VNCl$_{4}$ (P$\bar{1}$, triclinic), neutral N vacancy defect, simulation box of 36 atoms by DD-r2SCANH → calculated widest gap near the Fermi level 3.026 eV, calculated gap between filled and empty levels 3.026 eV, net spin moment of the cell 1 μB, largest spin moment on one atom 1.007 μB
TiW4 (I4/m), (110) surface, 19.9 Å film by MS-PBEl (remark: doubtful: it includes the strain energy of another functional's geometry) → surface energy 3.99 J/m2
Ti$_{6}$VMoC$_{4}$ (R3m, rhombohedral), neutral O interstitial defect, simulation box of 24 atoms by HSE06 → density of states within about 0.4 eV of the Fermi level 0.489 states/eV per atom
ordered MoSe$_{1.5}$Te$_{0.5}$ (P2/m, monoclinic), sheet, 3-layer slab by HSE06+D3 → mean distance to the nearest neighbour 2.537 Å, height between the outermost atoms 17.00 Å, mean spacing of the layers 6.741 Å
KNa$_{2}$YBrCl$_{5}$ (P1, triclinic) by SCAN (remark: doubtful) → electron effective mass 4.37 m_e
La2Pd4Zn3Hg (C222) by BEEF-vdW → formation energy -0.57 eV/atom
CaGa$_{2}$Al (Pnma, orthorhombic) by PBEsol → density of states within about 0.4 eV of the Fermi level 0.317 states/eV per atom
YCu$_{4}$Ga (Cmmm, orthorhombic), neutral Cu vacancy defect (6-fold site), 36-atom host supercell, chemical potentials taken from the elemental phases by mBEEF (remark: doubtful: it includes the strain energy of another functional's geometry) → formation energy 0.93 eV
Pt$_{8}$Sb (I4/mmm, tetragonal), neutral Sb-on-Pt antisite defect (next to 11 Pt and 1 Sb), simulation box of 27 atoms by r2SCAN+rVV10+SOC → density of states within about 0.4 eV of the Fermi level 0.745 states/eV per atom
SrTl2AsP (P1) by PET-OMAD-S (machine-learned potential) → formation energy -0.39 eV/atom
NiCuAl(010) (Cmcm, orthorhombic), 5.9 Å thick film by HSE06 → calculated band gap 0.00 eV
LaFeSn3 (I4mm), (100) surface, 9.3 Å film by PBEsol → density of states within about 0.2 eV of the Fermi level 0.762 states/eV per atom, spin polarisation near the Fermi level -54.51 %, largest spin moment on one atom 2.184 μB